PBEsol+D3(BJ) run on C2F4 [P2_1/c] finished: computed min. direct gap = 4.740 eV
PBEsol run on CsI2 [C2/m], -1% biaxial strain in the (100) plane finished: computed min. direct gap = 1.702 eV
LDA run on F6SnZr [R-3] finished: computed min. direct gap = 4.249 eV
HISS run on Cs2Rb3LiF6 [C2] finished: computed min. direct gap = 7.767 eV
TASK run on Rb2S2Te [Cmc2_1] finished: computed min. direct gap = 1.888 eV
LDA run on Be4CsP3 [P4/mmm], +1% uniaxial strain along [100] finished: computed min. direct gap = 0.773 eV
HISS run on CuLiNaPS4 [I-4], +0.8% biaxial strain in the (001) plane finished: computed min. direct gap = 3.730 eV
B3PW91 run on GeHfIrLi [F-43m], +1.5% shear strain between [001] and [110] finished: computed min. direct gap = 2.527 eV
HSE06 run on LaInSeS [Pm], on the lattice of LaAlSeS finished: computed min. direct gap = 1.553 eV
DD-r²SCANH run on AlN2Sc [P2/m] finished: computed min. direct gap = 2.000 eV
MN12-L run on As3CsHg2Mg2 [Pmmm] (remark: doubtful: the gap is so narrow that the bands may be crossed or inverted) finished: computed min. direct gap = 0.102 eV
MN12-SX run on MgCd2S2Se [Imm2], at 2 GPa finished: computed min. direct gap = 2.424 eV